Q: What does SCAN+rVV10 give for trigonal Bi2CaO6 (space group P-31m) (remark: doubtful: it includes the strain energy of another functional's geometry)?
A: The formation energy is -1.46 eV per atom.

Task: estimate the r²SCAN result for tetragonal ordered VMo0.5W0.5Pd4 (space group I4/mmm).
Answer: formation energy -0.15 eV per atom

Task: estimate the GGA-PBEsol result for tetragonal AgPd2Ca3 (space group P4/mmm).
Answer: formation energy -0.52 eV per atom

Q: What does r²SCAN give for rhombohedral YLi2RbCl6 (space group R-3)?
A: The formation energy is -2.36 eV per atom.